Simulation summary

Measurements on CaSe (Fm-3m) find a density of 3.8 g/cm³ (cubic, 298 K) and a cohesive energy of 776 kJ/mol, or 4.02 eV per atom (heats of formation).
Task: estimate the r²SCAN result for rock-salt CaSe.
Answer: ρ 3.78 g cm⁻³ and E_coh per atom 4.63 eV per atom

Q: What does r²SCAN give for NaTl2ScF6 (space group Fm-3m, No. 225)?
A: The ρ is 6.24 g cm⁻³ and the energy relative to competing phases is -44 meV atom⁻¹.

Experimentally, Au2O3 (Fdd2) has a density of 11.33 g/cm³.
Q: What does r²SCAN+rVV10 give for Au2O3 (space group Fdd2, No. 43)?
A: The ρ is 11.32 g cm⁻³, the energy relative to competing phases is -63 meV atom⁻¹ and the E_coh per atom is 3.41 eV per atom.

In the lab, LuCu5S4 (hexagonal Cu5RTe4 type) shows a density of 5.77 g/cm³ (direct density measurement).
Q: What does r²SCAN give for LuCu5S4 (space group P21/m)?
A: The ρ is 6.21 g cm⁻³, the energy relative to competing phases is 60 meV atom⁻¹ and the E_coh per atom is 4.26 eV per atom.

Q: What does r²SCAN give for Ba2HfS4 (space group I4/mmm)?
A: The ρ is 4.99 g cm⁻³, the energy relative to competing phases is -11 meV atom⁻¹ and the E_coh per atom is 5.42 eV per atom.

Q: What does r²SCAN give for V2O4F (space group Pmmn, No. 59)?
A: The ρ is 3.50 g cm⁻³, the energy relative to competing phases is 49 meV atom⁻¹, the E_coh per atom is 5.70 eV per atom and the density of states at the Fermi level is 0.20 per eV per atom.

Task: estimate the r²SCAN+rVV10 result for Li2RuH8 (space group Cm, No. 8).
Answer: ρ 2.34 g cm⁻³ and E_coh per atom 2.83 eV per atom

Task: estimate the r²SCAN+rVV10 result for RbTlBr3 (space group P4/mmm, No. 123).
Answer: ρ 5.15 g cm⁻³, energy relative to competing phases 99 meV atom⁻¹ and E_coh per atom 2.68 eV per atom

Q: What does r²SCAN+rVV10 give for double perovskite Cs2BiInCl6?
A: The ρ is 3.80 g cm⁻³, the energy relative to competing phases is 107 meV atom⁻¹ and the E_coh per atom is 3.13 eV per atom.

Task: estimate the r²SCAN result for Re3IrN (space group P6_3mc, No. 186).
Answer: ρ 20.13 g cm⁻³, energy relative to competing phases 105 meV atom⁻¹, E_coh per atom 7.00 eV per atom and density of states at the Fermi level 0.50 per eV per atom

Q: What does r²SCAN+U give for KFe2O3 (space group Cm)?
A: The ρ is 4.61 g cm⁻³.

Measurements on I2O5 (P21/c) find a density of 5.08 g/cm³.
Task: estimate the r²SCAN+D4 result for I2O5 (space group C2/c, No. 15).
Answer: ρ 4.79 g cm⁻³